Relaxed structures from a DFT study of SiMe2(NMe2)2 adsorbed on θ-TaN(0001), with a full layer of NH in the places of the next N

They can include metastable forms and reference structures, such as a clean host or a free molecule. Learned potentials proposed many of the starting structures, and made any amorphous part.

A slab (C6H30N50SiTa48), relaxed in r2SCAN+rVV10 with the first 36 atoms held:
135
Lattice="10.1499 0 0 -5.0749 8.79 0 0 0 32" pbc="T T F"
Ta 0 0 5
Ta 5.075 0 5
Ta 2.537 1.465 5
Ta 7.612 1.465 5
Ta 0 2.93 5
Ta 5.075 2.93 5
Ta -2.537 4.395 5
Ta 2.537 4.395 5
Ta 0 5.86 5
Ta 5.075 5.86 5
Ta -2.537 7.325 5
Ta 2.537 7.325 5
N 3.383 0 6.44
N 8.458 0 6.44
N 0.846 1.465 6.44
N 5.921 1.465 6.44
N -1.692 2.93 6.44
N 3.383 2.93 6.44
N 0.846 4.395 6.44
N 5.921 4.395 6.44
N -1.692 5.86 6.44
N 3.383 5.86 6.44
N -4.229 7.325 6.44
N 0.846 7.325 6.44
Ta 0 0 7.88
Ta 5.075 0 7.88
Ta 2.537 1.465 7.88
Ta 7.612 1.465 7.88
Ta 0 2.93 7.88
Ta 5.075 2.93 7.88
Ta -2.537 4.395 7.88
Ta 2.537 4.395 7.88
Ta 0 5.86 7.88
Ta 5.075 5.86 7.88
Ta -2.537 7.325 7.88
Ta 2.537 7.325 7.88
N 3.383 0.001 9.312
N 0.845 1.464 9.313
N 5.92 1.465 9.313
N -1.692 2.929 9.313
N 3.383 2.929 9.313
N 0.845 4.395 9.313
N 5.92 4.395 9.313
N -1.691 5.859 9.312
N 3.383 5.859 9.313
N 0.845 7.324 9.313
N 5.92 7.324 9.312
N 3.383 8.789 9.313
Ta 2.536 1.464 10.77
Ta 7.612 1.463 10.77
Ta -0.001 2.929 10.771
Ta 5.074 2.929 10.771
Ta 2.536 4.393 10.77
Ta 7.612 4.393 10.77
Ta -0.001 5.858 10.771
Ta 5.074 5.858 10.77
Ta -2.538 7.324 10.767
Ta 2.537 7.323 10.77
Ta -0.001 8.789 10.77
Ta 5.074 8.788 10.771
N 3.384 0.001 12.172
N 0.844 1.464 12.177
N 5.92 1.464 12.175
N 3.383 2.928 12.176
N 8.457 2.928 12.174
N 0.844 4.396 12.177
N 5.921 4.395 12.176
N -1.693 5.859 12.174
N 3.383 5.858 12.175
N 0.844 7.323 12.176
N 5.92 7.323 12.174
N 3.384 8.788 12.175
Ta 2.535 1.464 13.64
Ta 7.61 1.46 13.635
Ta -0.003 2.929 13.637
Ta 5.074 2.929 13.64
Ta -2.536 4.393 13.638
Ta 2.536 4.391 13.636
Ta -0.004 5.858 13.648
Ta 5.072 5.858 13.641
Ta -2.536 7.327 13.622
Ta 2.537 7.321 13.636
Ta -0.001 8.788 13.637
Ta 5.073 8.786 13.642
N 8.456 0.001 14.874
N 0.845 1.468 14.871
N 5.922 1.466 14.873
N 3.383 2.932 14.874
N 8.455 2.923 14.867
N 0.848 4.394 14.876
N 5.925 4.396 14.874
N -1.702 5.868 14.867
N 3.378 5.859 14.871
N -4.219 7.321 14.865
N 0.849 7.33 14.873
N -1.692 8.789 14.868
H 8.448 0.01 15.886
H 0.844 1.497 15.881
H 5.924 1.467 15.885
H 3.387 2.942 15.887
H 8.441 2.905 15.877
H 0.872 4.399 15.887
H 5.942 4.403 15.885
H -1.814 5.936 15.872
H 3.353 5.853 15.882
H -4.112 7.306 15.869
H 0.873 7.361 15.884
H -1.685 8.768 15.88
H 5.011 6.03 17.202
H -1.159 4.406 17.251
H -4.735 8.408 17.419
H -0.313 6.628 17.455
H 1.809 0.593 17.581
H 7.423 3.978 17.939
C 0.948 0.179 18.131
C -1.831 4.583 18.099
N -2.173 5.995 18.18
H 5.079 4.635 18.269
C 5.067 5.728 18.251
C -0.981 6.816 18.304
H -1.248 7.875 18.293
H 0.345 1.028 18.482
H 4.151 6.051 18.752
H -1.326 4.215 19.009
Si -3.585 6.43 19.114
H -0.409 6.614 19.226
N -3.724 8.14 19.248
H 2.925 0.622 19.897
C 2.021 0.118 20.275
H 1.356 0.898 20.668
H 6.616 4.621 20.787
C 6.688 5.71 20.838
H -2.757 8.271 21.108
H -2.511 5.942 21.325
H 5.883 6.064 21.485

A slab (C6H30N50SiTa48), relaxed in r2SCAN+rVV10 with the first 36 atoms held:
135
Lattice="10.1499 0 0 -5.0749 8.79 0 0 0 32" pbc="T T F"
Ta 0 0 5
Ta 5.075 0 5
Ta 2.537 1.465 5
Ta 7.612 1.465 5
Ta 0 2.93 5
Ta 5.075 2.93 5
Ta -2.537 4.395 5
Ta 2.537 4.395 5
Ta 0 5.86 5
Ta 5.075 5.86 5
Ta -2.537 7.325 5
Ta 2.537 7.325 5
N 3.383 0 6.44
N 8.458 0 6.44
N 0.846 1.465 6.44
N 5.921 1.465 6.44
N -1.692 2.93 6.44
N 3.383 2.93 6.44
N 0.846 4.395 6.44
N 5.921 4.395 6.44
N -1.692 5.86 6.44
N 3.383 5.86 6.44
N -4.229 7.325 6.44
N 0.846 7.325 6.44
Ta 0 0 7.88
Ta 5.075 0 7.88
Ta 2.537 1.465 7.88
Ta 7.612 1.465 7.88
Ta 0 2.93 7.88
Ta 5.075 2.93 7.88
Ta -2.537 4.395 7.88
Ta 2.537 4.395 7.88
Ta 0 5.86 7.88
Ta 5.075 5.86 7.88
Ta -2.537 7.325 7.88
Ta 2.537 7.325 7.88
N 3.384 0 9.312
N 0.845 1.464 9.313
N 5.92 1.465 9.313
N -1.692 2.929 9.312
N 3.383 2.93 9.313
N 0.845 4.395 9.313
N 5.92 4.395 9.312
N -1.691 5.86 9.312
N 3.383 5.859 9.313
N 0.845 7.324 9.313
N 5.92 7.324 9.312
N 3.383 8.789 9.313
Ta 2.536 1.464 10.77
Ta 7.612 1.463 10.769
Ta -0.001 2.928 10.77
Ta 5.074 2.929 10.77
Ta 2.536 4.394 10.771
Ta 7.612 4.393 10.767
Ta 0 5.858 10.771
Ta 5.073 5.859 10.771
Ta -2.538 7.324 10.767
Ta 2.537 7.323 10.771
Ta 0 8.789 10.77
Ta 5.074 8.788 10.771
N 3.384 0.001 12.172
N 0.845 1.462 12.177
N 5.919 1.465 12.175
N 3.384 2.929 12.175
N 8.458 2.927 12.172
N 0.844 4.395 12.177
N 5.921 4.395 12.175
N -1.692 5.859 12.172
N 3.382 5.859 12.177
N 0.844 7.323 12.177
N 5.921 7.322 12.175
N 3.384 8.789 12.176
Ta 2.536 1.465 13.638
Ta 7.61 1.461 13.634
Ta -0.001 2.926 13.639
Ta 5.073 2.93 13.641
Ta -2.535 4.391 13.627
Ta 2.535 4.391 13.636
Ta -0.003 5.858 13.647
Ta 5.071 5.858 13.643
Ta -2.534 7.327 13.625
Ta 2.536 7.323 13.637
Ta 0 8.789 13.64
Ta 5.074 8.785 13.645
N 3.382 0.003 14.868
N 8.455 0.002 14.872
N 0.848 1.466 14.876
N 5.924 1.468 14.874
N 3.383 2.931 14.874
N 8.456 2.927 14.865
N 0.847 4.394 14.877
N 5.932 4.397 14.868
N -1.705 5.862 14.861
N 3.377 5.859 14.873
N -4.216 7.32 14.868
N 0.847 7.328 14.877
H 3.374 0.003 15.879
H 8.439 0.03 15.882
H 0.861 1.486 15.888
H 5.926 1.476 15.886
H 3.391 2.937 15.886
H 8.448 2.93 15.876
H 0.868 4.395 15.888
H 6.002 4.417 15.876
H -1.845 5.878 15.862
H 3.324 5.854 15.883
H -4.137 7.293 15.876
H 0.861 7.339 15.889
H -1.094 4.612 17.315
H 4.592 4.883 17.316
H 4.365 7.166 17.298
H -1.031 7.044 17.426
H -4.951 8.708 17.492
C 4.625 7.934 18.027
H 7.714 3.74 18.058
H 5.349 3.598 18.243
C -1.793 4.618 18.161
N -2.59 5.836 18.159
H -2.36 7.92 18.197
C 4.902 4.593 18.322
C -1.748 7.018 18.257
H 3.692 8.402 18.373
H 4.005 4.5 18.94
H -1.2 4.5 19.083
Si 6.081 5.815 19.096
N 5.361 7.376 19.142
H -1.166 7.058 19.194
H 1.246 0.394 19.701
C -4.452 8.381 20.126
H 9.865 0.063 20.525
H 6.764 4.234 20.859
C 6.461 5.284 20.851
H -3.908 7.943 20.963
H -2.869 5.854 21.295
H 5.59 5.38 21.504

A slab (C6H30N50SiTa48), relaxed in r2SCAN+rVV10 with the first 36 atoms held:
135
Lattice="10.1499 0 0 -5.0749 8.79 0 0 0 32" pbc="T T F"
Ta 0 0 5
Ta 5.075 0 5
Ta 2.537 1.465 5
Ta 7.612 1.465 5
Ta 0 2.93 5
Ta 5.075 2.93 5
Ta -2.537 4.395 5
Ta 2.537 4.395 5
Ta 0 5.86 5
Ta 5.075 5.86 5
Ta -2.537 7.325 5
Ta 2.537 7.325 5
N 3.383 0 6.44
N 8.458 0 6.44
N 0.846 1.465 6.44
N 5.921 1.465 6.44
N -1.692 2.93 6.44
N 3.383 2.93 6.44
N 0.846 4.395 6.44
N 5.921 4.395 6.44
N -1.692 5.86 6.44
N 3.383 5.86 6.44
N -4.229 7.325 6.44
N 0.846 7.325 6.44
Ta 0 0 7.88
Ta 5.075 0 7.88
Ta 2.537 1.465 7.88
Ta 7.612 1.465 7.88
Ta 0 2.93 7.88
Ta 5.075 2.93 7.88
Ta -2.537 4.395 7.88
Ta 2.537 4.395 7.88
Ta 0 5.86 7.88
Ta 5.075 5.86 7.88
Ta -2.537 7.325 7.88
Ta 2.537 7.325 7.88
N 3.383 -0.001 9.313
N 8.458 -0.001 9.313
N 0.846 1.464 9.313
N 5.92 1.464 9.313
N -1.692 2.928 9.312
N 3.383 2.929 9.313
N 0.846 4.394 9.313
N 5.919 4.394 9.312
N -1.692 5.86 9.312
N 3.382 5.859 9.313
N -4.229 7.325 9.313
N 0.846 7.324 9.313
Ta 2.537 1.463 10.771
Ta 7.612 1.463 10.771
Ta 0 2.928 10.77
Ta 5.074 2.928 10.771
Ta 2.537 4.393 10.771
Ta 7.611 4.393 10.766
Ta -0.001 5.859 10.77
Ta 5.073 5.859 10.769
Ta -2.538 7.324 10.77
Ta 2.536 7.324 10.77
Ta -0.001 8.788 10.771
Ta 5.074 8.789 10.771
N 8.457 0 12.177
N 0.847 1.464 12.176
N 5.921 1.464 12.178
N -1.691 2.928 12.172
N 3.384 2.929 12.177
N 0.844 4.394 12.176
N 5.918 4.395 12.172
N -1.692 5.859 12.172
N 3.382 5.859 12.175
N -4.229 7.324 12.176
N 0.845 7.322 12.175
N -1.693 8.788 12.176
Ta 2.54 1.463 13.639
Ta 7.613 1.464 13.646
Ta 0 2.925 13.637
Ta 5.074 2.929 13.644
Ta 2.536 4.393 13.64
Ta 7.608 4.391 13.617
Ta -0.002 5.859 13.641
Ta 5.071 5.859 13.636
Ta -2.537 7.322 13.643
Ta 2.535 7.324 13.637
Ta -5.075 8.789 13.637
Ta -0.001 8.787 13.635
N 3.385 0.002 14.874
N 0.85 1.465 14.872
N 5.919 1.462 14.877
N -1.689 2.944 14.863
N 3.383 2.931 14.877
N 0.844 4.394 14.874
N 5.928 4.404 14.864
N -1.696 5.849 14.862
N 3.383 5.862 14.873
N 0.847 7.326 14.873
N 5.919 7.324 14.872
N 3.385 8.785 14.873
H 3.393 0.016 15.887
H 5.882 1.415 15.886
H 0.864 1.474 15.884
H 3.387 2.941 15.889
H -1.689 3.044 15.87
H 0.847 4.393 15.886
H 5.998 4.451 15.872
H -1.745 5.734 15.865
H 3.389 5.865 15.885
H 0.853 7.333 15.885
H 5.911 7.332 15.883
H 3.396 8.762 15.884
H 7.538 1.668 17.244
H 5.591 2.97 17.294
H -2.518 6.917 17.334
H -0.873 1.623 17.531
H -0.394 5.739 17.482
C 8.294 1.477 18.007
H 6.184 6.197 18.038
H 4.853 4.248 18.247
N -2.238 5.005 18.183
C -2.887 6.308 18.169
H 8.225 0.416 18.292
C 5.487 3.359 18.31
H -0.323 4.151 18.257
C -0.794 5.134 18.306
H 4.95 2.616 18.905
Si 7.13 3.743 19.108
H -2.713 6.879 19.096
N 8.109 2.33 19.16
H -0.483 5.619 19.248
H -0.027 2.259 19.828
C -1.052 2.076 20.186
H 9.052 1.03 20.515
C 6.842 4.325 20.865
H 6.097 5.126 20.867
H -1.222 2.708 21.057
H -2.405 4.729 21.328
H 6.463 3.524 21.504

A slab (C6H30N50SiTa48), relaxed in rev-vdW-DF2 with the first 36 atoms held:
135
Lattice="10.1844 0 0 -5.0922 8.8199 0 0 0 32.1088" pbc="T T F"
Ta 0 0 5.017
Ta 5.092 0 5.017
Ta 2.546 1.47 5.017
Ta 7.638 1.47 5.017
Ta 0 2.94 5.017
Ta 5.092 2.94 5.017
Ta -2.546 4.41 5.017
Ta 2.546 4.41 5.017
Ta 0 5.88 5.017
Ta 5.092 5.88 5.017
Ta -2.546 7.35 5.017
Ta 2.546 7.35 5.017
N 3.394 0 6.462
N 8.487 0 6.462
N 0.849 1.47 6.462
N 5.941 1.47 6.462
N -1.698 2.94 6.462
N 3.395 2.94 6.462
N 0.849 4.41 6.462
N 5.941 4.41 6.462
N -1.698 5.88 6.462
N 3.394 5.88 6.462
N -4.243 7.35 6.462
N 0.849 7.35 6.462
Ta 0 0 7.907
Ta 5.092 0 7.907
Ta 2.546 1.47 7.907
Ta 7.638 1.47 7.907
Ta 0 2.94 7.907
Ta 5.092 2.94 7.907
Ta -2.546 4.41 7.907
Ta 2.546 4.41 7.907
Ta 0 5.88 7.907
Ta 5.092 5.88 7.907
Ta -2.546 7.35 7.907
Ta 2.546 7.35 7.907
N 3.395 0 9.345
N 8.487 0 9.345
N 0.849 1.47 9.345
N 5.941 1.47 9.345
N -1.697 2.939 9.344
N 3.395 2.94 9.345
N 0.849 4.41 9.345
N 5.94 4.41 9.344
N -1.697 5.881 9.344
N 3.394 5.88 9.345
N 0.849 7.35 9.345
N -4.243 7.35 9.345
Ta 0 -0.001 10.807
Ta 2.546 1.469 10.807
Ta 7.638 1.469 10.807
Ta 0 2.939 10.806
Ta 5.091 2.939 10.807
Ta 2.546 4.409 10.807
Ta 7.637 4.409 10.803
Ta 0 5.879 10.806
Ta 5.091 5.88 10.806
Ta -2.546 7.35 10.807
Ta 2.545 7.349 10.807
Ta 0 8.819 10.807
N 8.487 0.001 12.217
N 0.85 1.47 12.216
N 5.942 1.47 12.218
N -1.696 2.939 12.213
N 3.396 2.941 12.217
N 0.848 4.41 12.216
N 5.938 4.41 12.212
N -1.697 5.88 12.214
N 3.394 5.88 12.215
N 0.849 7.349 12.216
N -4.242 7.35 12.216
N -1.697 8.819 12.217
Ta 0.001 0 13.682
Ta 2.548 1.469 13.683
Ta 7.639 1.47 13.689
Ta 0.001 2.938 13.681
Ta 5.092 2.939 13.687
Ta 2.545 4.409 13.684
Ta 7.635 4.408 13.664
Ta -0.001 5.88 13.685
Ta 5.09 5.881 13.68
Ta -2.545 7.349 13.688
Ta 2.545 7.349 13.681
Ta 0 8.818 13.681
N 3.397 0.004 14.926
N 0.853 1.471 14.922
N 5.941 1.469 14.928
N 3.395 2.942 14.927
N -1.696 2.953 14.913
N 0.848 4.409 14.925
N 5.946 4.417 14.915
N -1.7 5.87 14.915
N 3.395 5.882 14.924
N 0.852 7.352 14.924
N 5.94 7.35 14.924
N 3.397 8.817 14.924
H 3.405 0.021 15.947
H 5.915 1.442 15.948
H 0.867 1.478 15.944
H 3.398 2.949 15.948
H -1.688 3.037 15.93
H 0.852 4.408 15.946
H 5.99 4.454 15.933
H -1.742 5.765 15.929
H 3.4 5.885 15.946
H 0.861 7.363 15.946
H 5.93 7.356 15.944
H 3.402 8.797 15.945
H -2.447 7.056 17.428
H 7.721 1.76 17.454
H 5.805 3.058 17.518
H -0.692 1.752 17.641
H -0.274 5.937 17.551
C 8.532 1.605 18.18
H 6.32 6.309 18.198
N -2.083 5.177 18.34
C -2.778 6.46 18.298
H -0.132 4.378 18.402
C -0.637 5.355 18.418
H 8.498 0.544 18.501
C 5.715 3.458 18.54
H 5.055 4.338 18.487
H 5.208 2.702 19.159
H -2.6 7.074 19.208
N 8.398 2.491 19.32
Si 7.377 3.889 19.297
H -0.314 5.896 19.335
H 0.266 2.434 19.898
C -0.751 2.268 20.312
H 9.401 1.224 20.68
C 7.123 4.468 21.071
H 6.376 5.276 21.092
H -0.877 2.933 21.174
H -2.14 4.87 21.52
H 6.754 3.658 21.718

A slab (C6H30N50SiTa48), relaxed in vdW-DF2 with the first 36 atoms held:
135
Lattice="10.427 0 0 -5.2135 9.03 0 0 0 32.8736" pbc="T T F"
Ta 0 0 5.136
Ta 5.214 0 5.136
Ta 2.606 1.505 5.136
Ta 7.82 1.505 5.136
Ta 0 3.01 5.136
Ta 5.214 3.01 5.136
Ta -2.606 4.515 5.136
Ta 2.606 4.515 5.136
Ta 0 6.02 5.136
Ta 5.213 6.02 5.136
Ta -2.606 7.525 5.136
Ta 2.606 7.525 5.136
N 3.475 0 6.616
N 8.689 0 6.616
N 0.869 1.505 6.616
N 6.083 1.505 6.616
N -1.738 3.01 6.616
N 3.475 3.01 6.616
N 0.869 4.515 6.616
N 6.083 4.515 6.616
N -1.738 6.02 6.616
N 3.475 6.02 6.616
N -4.345 7.525 6.616
N 0.869 7.525 6.616
Ta 0 0 8.095
Ta 5.214 0 8.095
Ta 2.606 1.505 8.095
Ta 7.82 1.505 8.095
Ta 0 3.01 8.095
Ta 5.214 3.01 8.095
Ta -2.606 4.515 8.095
Ta 2.606 4.515 8.095
Ta 0 6.02 8.095
Ta 5.213 6.02 8.095
Ta -2.606 7.525 8.095
Ta 2.606 7.525 8.095
N 3.476 -0.001 9.566
N 8.689 -0.001 9.566
N 0.869 1.504 9.566
N 6.082 1.504 9.566
N -1.738 3.009 9.565
N 3.475 3.009 9.566
N 0.869 4.514 9.566
N 6.081 4.514 9.565
N -1.738 6.02 9.565
N 3.475 6.019 9.566
N -4.345 7.525 9.566
N 0.869 7.525 9.566
Ta 2.607 1.504 11.065
Ta 7.82 1.503 11.066
Ta 0 3.008 11.064
Ta 5.213 3.008 11.065
Ta 2.606 4.514 11.065
Ta 7.819 4.513 11.061
Ta 0 6.019 11.065
Ta 5.213 6.019 11.064
Ta -2.607 7.524 11.065
Ta 2.606 7.524 11.065
Ta -5.213 9.029 11.066
Ta 0 9.028 11.066
N 8.689 0 12.508
N 0.87 1.504 12.507
N 6.083 1.504 12.508
N -1.738 3.009 12.504
N 3.476 3.009 12.507
N 0.868 4.514 12.507
N 6.08 4.514 12.503
N -1.738 6.018 12.504
N 3.475 6.019 12.506
N -4.343 7.524 12.508
N 0.869 7.523 12.507
N -1.738 9.028 12.508
Ta 2.609 1.503 14.01
Ta 7.821 1.503 14.016
Ta 0.001 3.006 14.008
Ta 5.213 3.007 14.012
Ta 2.606 4.513 14.012
Ta 7.816 4.513 13.993
Ta -0.001 6.019 14.012
Ta 5.211 6.021 14.008
Ta -2.605 7.522 14.016
Ta 2.607 7.524 14.01
Ta -5.213 9.029 14.012
Ta 0 9.027 14.01
N -1.737 3.022 15.25
N 3.478 0.002 15.264
N 0.874 1.505 15.259
N 6.082 1.504 15.265
N 3.476 3.011 15.263
N 0.867 4.513 15.261
N 6.084 4.52 15.251
N -1.739 6.008 15.251
N 3.476 6.021 15.261
N -4.344 7.524 15.263
N 0.873 7.526 15.261
N 3.477 9.028 15.264
H 3.482 0.018 16.281
H 0.888 1.509 16.276
H 6.064 1.492 16.282
H 3.48 3.015 16.281
H -1.726 3.091 16.262
H 0.869 4.512 16.278
H 6.102 4.541 16.266
H -1.761 5.912 16.262
H 3.479 6.022 16.279
H 0.883 7.535 16.279
H 6.078 7.526 16.28
H 3.478 9.011 16.281
H 8.306 1.795 17.943
H 6.388 3.114 17.919
H -0.116 6.241 17.923
H -2.332 7.249 17.856
H -0.363 2.002 18.015
C 9.168 1.762 18.61
H -3.699 6.439 18.623
H 0.138 4.686 18.725
N -1.865 5.375 18.746
C -2.629 6.641 18.718
C -0.411 5.628 18.782
C 6.262 3.509 18.93
H 5.562 4.348 18.866
H 9.278 0.728 18.965
H 5.788 2.733 19.54
H -2.474 7.25 19.625
N -1.433 2.678 19.746
Si 7.902 4.037 19.706
H -0.089 6.161 19.694
H 0.646 2.809 20.253
C -0.327 2.564 20.709
H -0.259 1.538 21.092
C 7.592 4.612 21.487
H 6.807 5.374 21.499
H -0.479 3.23 21.558
H -1.948 5.06 21.943
H 7.264 3.789 22.128
